DFT results

DFT (PBEsol) run on ScAlGaN3 (space group P3m1) finished: bulk modulus = 232 GPa
PET-OMAD-S (machine-learned potential) run on NbAs2 (space group #12) finished: bulk modulus = 124 GPa
DFT (PBEsol) run on W2TaTi (space group #99) finished: bulk modulus = 220 GPa
DFT (PBEsol) run on zinc-blende GaSb finished: bulk modulus = 51 GPa [expt.: bulk modulus = 56 GPa (polycrystal, 298 K)]
DFT (PBEsol) run on HgCd2S3 (space group #156) finished: bulk modulus = 61 GPa
r2SCAN meta-GGA run on MoH2 (space group I4/mmm), on the lattice of TiH2 finished: bulk modulus = 215 GPa
PET-MAD-S 1.6 (machine-learned potential) run on Al2GaBN4 (space group #121) finished: bulk modulus = 224 GPa
DFT (PBE) run on InCuS2 (space group #166) finished: bulk modulus = 58 GPa [expt.: InCuS2 (chalcopyrite, I-42d): bulk modulus = 71.1 GPa]
DFT (PBEsol) run on TiTaMoAl5 (space group P4/mmm) finished: bulk modulus = 138 GPa
DFT (PBEsol) run on alpha-Zr (space group P63/mmc), at 4.5 GPa finished: bulk modulus = 113 GPa [expt.: Zr (P63/mmc) at ambient pressure: bulk modulus = 94.9 GPa (298 K)]
DFT (PBEsol) run on GaAl3N4 (space group I-42m), -1.5% biaxial strain in the (100) plane finished: bulk modulus = 209 GPa
DFT (PBEsol) run on LuInO3 (space group R-3c) finished: bulk modulus = 137 GPa